1. BeZnS2 (space group No. 31): OFR2 energy per atom referenced to the P-4m2 structure -6.66 meV/atom
2. In2Ga3P3As2 (space group No. 160): MACE-MPA-0 (machine-learned potential) lowest optical-branch frequency at the BZ center (negative for an imaginary mode) 38.92 cm^-1
3. Al3InSi2O10 (space group Pnn2): r2SCAN+rVV10 (remark: doubtful) hole conductivity effective mass (directional harmonic mean) 3.314 m_0
4. NiAlP (space group No. 216): AM05 Debye temperature from elastic constants 459.3 K
5. antiperovskite Gd3AlC: PBEsol+SOC net magnetic moment μ 4.22 μB/atom
6. Li3MoS3F3 (space group R3): PBEsol lowest optical-branch frequency at the BZ center (negative for an imaginary mode) 38.99 cm^-1
7. WRuCoNi (space group Pmmm): RPA@PBEsol (remark: doubtful: it includes the strain energy of another functional's geometry) formation enthalpy 0.04 eV/atom
8. TaRhCoZn (space group No. 119): r2SCAN formation enthalpy -0.36 eV/atom
9. AgSc2In (space group P4/mmm): BEEF-vdW (remark: without LO-TO splitting) highest Γ-point phonon frequency 222 cm^-1
10. cubic Y2O3 (space group Ia-3): PBEsol lowest optical-branch frequency at the BZ center (negative for an imaginary mode) 108.0 cm^-1
11. Cs2Rb3AgO2Te (space group Pmm2): PBEsol K0 21 GPa
12. Au2SnSb (space group R-3m): HSE12s calculated VBM–CBM gap 0.00 eV